Calculated properties

According to r2SCAN+rVV10, the reaction SnH4(g) → SnH3* + H* (dissociative adsorption) at the two atoms of one dimer (bare Ge and bare Ge) on otherwise Cl-covered Ge(001)-2×1 (2.56 nm² cell) has a R(Sn-Ge) in the transition-state geometry, new bond of 3.14 Å, a R(H-Ge) in the transition-state geometry, new bond of 1.62 Å, a TS bond length of the Sn–H bond that is cleaved of 2.11 Å and a minimum possible magnitude of the imaginary frequency at the saddle point of 92 cm^-1. At the RPBE//rev-vdW-DF2 level, the reaction 3 Al(CH3CH(CH2)CH3)3(g) + Ni(CO)4(g) → NiAl3(s) + 9 CH3C(CH2)CH3(g) + 4 CO(g) + 9/2 H2(g) (remark: this method missed its lab check, putting depositions too far uphill) shows a ΔEel for the reaction of 5.20 eV, a ΔG at 200 °C with each gas at 1 bar of -5.56 eV, a ΔG at 300 °C with each gas at 1 bar of -7.49 eV and a ΔG at 400 °C with each gas at 1 bar of -9.42 eV. According to DD-RSH-CAM, Ni on Y's site in YAG (Y3Al5O12) (Ia-3d) (remark: less sure for a partly filled d or f shell; the carriers may be the host's own; a charge may not be stable; the host's gap may be too wide; this method missed its lab check) has a (2+/+) charge transition level above the VBM of 1.51 eV and a (2+/+) charge transition level below the CBM of 6.57 eV. According to r2SCAN+rVV10, an O vacancy at the 180° domain wall on (010) in polar orthorhombic (Pca2₁) Hf0.5Zr0.5O2 (with the tetragonal pattern kept and the polar layers in register, cations ordered in planes that alternate along c, at -2% biaxial strain across the polar axis, charge 0, defect at (0.25, 0.75, 0.25) of the non-polar parent's cell, 3-fold O site, one defect per 53 Å² of wall) (remark: not checked against measurements) has a defect binding energy at the domain wall, where positive values favor binding of 0.140 eV and an absolute value of the defect energy difference between the two domains of 0.038 eV. According to HSE06 on r2SCAN geometries, an O atom (bonded to 2 Ga and 1 Zn; 2.83 Å from the defect) at interstitial H (charge -1; as H on metal; nearest metals Ga at 1.6 Å, Ga at 2.5 Å, Ga at 2.9 Å, Ga at 3.0 Å and Ga at 3.2 Å) in a-GaZnO (Ga:Zn = 2:1) (remark: such values missed their lab check; a learned potential made the glass; usually not the lowest form at this charge) has a ¹⁷O C_Q of 6.23 MHz. According to HSE06, Y on the Hf site in o-HfO2 (Pca2_1) (charge +1, spin 1, about C1 symmetry, nucleus: Hf with 7 O at 2.02 to 2.18 Å, 2.18 Å from the atom with the most spin) (remark: a lower, rearranged state exists; the defect's images may have set the spin's place; the electron may be partly the host's own) has an atomic spin population (Voronoi partitioning) of -0.025 electrons, a l = 0 projected spin population in the atom's PAW sphere of -0.001 electrons, an integrated p spin density inside the atomic PAW sphere of -0.001 electrons and a d-orbital spin population in the atom's PAW sphere of -0.024 electrons. At the HSE06-D3(BJ)//r2SCAN+rVV10 level, the etch step (*C)3Si• + C2F6(g) → (*C)3SiF + CF3(CF2)(g) (the dangling bond taking F from C2F6) on 4H-SiC(0001) surface with each topmost Si atom terminated by one H atom (simulation cell of 0.98 nm²) (remark: on the hexagonally stacked one of this polytype's two terraces) shows a lowest unoccupied energy level of the slab relative to vacuum after the reaction step and removal of any gaseous product of -3.29 eV. According to HSE06, Al on Si's site next to B on Si's site in β-Si3N4 (P63/m) (in its lowest form at each charge) (remark: the supercell may bias an open shell's anisotropy; not checked against measurements) has a gradient of formation energy against tensile biaxial strain, (001) plane, charge -1, p-type limit (EF at VBM) of 26 meV/%, a lowest slope of formation energy vs. tensile strain among defect orientations, uniaxial stress along [100], charge -1, Fermi level at the valence band maximum of -10 meV/% and a maximum strain derivative of the defect formation energy over orientations, uniaxial tension along [100], charge state -1, Fermi level at the VBM of 30 meV/%. According to transition-state theory on ωB97M-V//r2SCAN+rVV10, the reaction O-H* + O-Ga(NMe2)2* → (O)2Ga(NMe2)* + HNMe2 (later ligand exchange; following O-H* + Ga(NMe2)3 → O-Ga(NMe2)2* + HNMe2; the grafted Ga is bonded to one O and one OH of the surface) on hydroxylated (010) surface of β-Ga2O3 with terminal and bridging OH densities of 5.8 and 5.8 nm⁻², respectively (A = 1.37 nm² per surface cell) (remark: r2SCAN+rVV10 missed its lab check on barriers; other bonds change too; the products lie above the transition state) has a log10(k/s⁻¹) from an intermediate at 100 °C of 7.8, a log10(k/s⁻¹) from an intermediate at 200 °C of 8.9, a log10(k/s⁻¹) from an intermediate at 300 °C of 9.6 and a log10(k/s⁻¹) from an intermediate at 400 °C of 10.1. According to PBEsol, KTaO3 (Pm-3m) (cubic perovskite structure, in tension along [111], other stresses relaxed) (remark: past the first instability in r2SCAN) has a true stress at 30% elongation of 60.2 GPa, a true stress at 32.5% elongation of 63.3 GPa, a true stress at 35% elongation of 66.0 GPa, a true stress at 37.5% elongation of 68.3 GPa, a true stress at 40% elongation of 70.0 GPa and a true stress at 42.5% elongation of 71.3 GPa. At the ωB97X-D3(BJ) level, the transition state of the gas-phase protolysis MoO2I2 + CH3CH(CH3)OH → MoO2(CH3CH(CH3)O)I + HI (on the singlet potential energy surface) shows a magnitude of the imaginary wavenumber of 783 cm^-1 and a q_Hirshfeld (first reactant fragment) of -0.08 e. According to PBEsol on rescaled r2SCAN geometries, an additional F atom in a-W36Si14N50 (one cell, lowest-energy site, neighbours Si 1.62 Å, Si 2.47 Å, N 2.53 Å, zero-point energy not included) (remark: not checked against measurements; the glass itself settled at a site, which makes this unsure; a most stable site has a host atom moved to another place, and a lower one may have been missed; a learned potential made the glass) has a lowest site solution energy per atom referenced to gaseous F2 of -4.17 eV. At the optB88-vdW//rev-vdW-DF2 level, the reaction Zr(N(CH3)2)3(Cp)* → Zr(N(CH3)2)3* + (Cp)* on Si-terminated ZrSi2(021) (axes c < a < b) (remark: this method puts whole depositions too far uphill) shows an energy change of the surface reaction, each species adsorbed on its own of -0.48 eV. At the r2SCAN+rVV10 level, the reaction O-GaMe2* + tBuOH → O-GaMe(OtBu)* + CH4 (co-reactant's ligand exchange; following O-H* + GaMe3 → O-GaMe2* + CH4; the grafted Ga is bonded to one O and one OH of the surface) on (101) surface of α-cristobalite SiO2 with 4.9 Q³ silanols per nm² (in-plane supercell area of 1.63 nm²) shows an E_HOMO − E_vac of the slab after the reaction step with any gaseous product removed of -7.15 eV, a slab LUMO energy relative to vacuum after the reaction step (any gaseous product removed) of -1.18 eV and a change in slab dipole per cell along the outward normal from before to after the step, once any volatile product has left of 0.77 e Å. At the r2SCAN+rVV10//rev-vdW-DF2 level, the reaction AlH3(N(CH3)3)* → AlH2(N(CH3)3)* + H* on Al-terminated γ-TiAl(110) precovered with 7.3 Br per nm² (in-plane cell area 1.37 nm²) (remark: the same calculation in rev-vdW-DF2 missed its lab check on clean surfaces' barriers; the surface itself rearranges; the layer rearranges into a lower form than its reference; an adsorbed state may be short-lived; it may split as it lands; the layer has a lower arrangement that the search missed; counts from the reactant's rearranged layer; the top may be too high, as its layer is in a higher form than the reactant's; may include a further rebuilding of the surface; the slab's lower magnetic state isn't used) shows an intrinsic activation energy of the surface step, from the adsorbed reactant of 0.32 eV. According to r2SCAN+rVV10, a single Hf adatom at an A step (with a square microfacet) of Cu(111) (remark: this method missed its lab check on barriers; the adatom is metastable, as it's lower once it enters or rearranges the surface) has an activation energy for adatom hopping on the upper terrace of 0.058 eV, a step-edge diffusion barrier (hopping along the step's foot) of 0.247 eV, an Ea for step descent by hopping (initial state at the upper step edge) of 1.038 eV, an Ehrlich-Schwoebel (ES) barrier, hopping mechanism, as descent saddle minus terrace saddle of 1.137 eV, a step-descent barrier by exchange, from the upper step edge of 0.010 eV and an ES barrier for descent by exchange, E_saddle(step) − E_saddle(terrace) of 0.110 eV.